Calculated properties

crystal; symmetry; case; method; remark; result
MoSi3C4; P3m1; -; PBE; -; calculated energy band gap 0.00 eV
monoclinic zirconia; -; -0.75% biaxial strain in the (010) plane; rigid-ion Morse (force field); -; "elastic strain energy 1.062 meV per atom; average of the two in-plane principal stresses (tension taken as positive) -1.979 GPa"
SnPbSi2O8; Pmmm; -; MACE-MPA-0 (machine-learned potential); -; wavenumber of the lowest-lying optical phonon at the Brillouin zone centre (negative if imaginary) -307.0 cm-1
Be2BiCl; P3m1; -; LDA (VWN); doubtful; mean carrier speed at the Fermi energy 3.677 10⁵ m/s
HfSi3C4; R3m; -; r2SCAN+rVV10; doubtful: it includes the strain energy of another functional's geometry; formation energy from the elements -0.22 eV atom⁻¹
NbP (niobium phosphide); P-6m2; +1.5% biaxial strain in the (0001) plane; PBE; -; "average DOS within approximately ±0.2 eV of the Fermi level 0.311 states/eV per atom; mean carrier speed at the Fermi energy 3.151 10⁵ m/s; elastic strain energy 5.848 meV per atom; average of the two in-plane principal stresses (tension taken as positive) 3.795 GPa"
La2CoAlO6; P4/mmm; +2% biaxial strain in the (100) plane, other dimensions held; rSCAN; -; calculated energy band gap 0.00 eV
Mn2GaAl2Pb; P4mm; -; r2SCAN+rVV10; -; net magnetic moment μ 0.99 μB/atom
HfTa2Nb2Ge5; R3m; -; PBE; -; atomic volume 18.6 Å3/atom
TaVCN; R3m; -; WC; -; "average DOS within approximately ±0.2 eV of the Fermi level 0.416 states/eV per atom; mean carrier speed at the Fermi energy 4.723 10⁵ m/s"
RhCo3; Pm-3m; -; r2SCAN; -; net magnetic moment μ 1.71 μB/atom
ordered MoS1.5Se0.5; P3m1; +2.4% shear strain between [11-20] and [0001]; PET-OMAD-S+D3(BJ) (machine-learned potential); -; wavenumber of the lowest-lying optical phonon at the Brillouin zone centre (negative if imaginary) 35.43 cm-1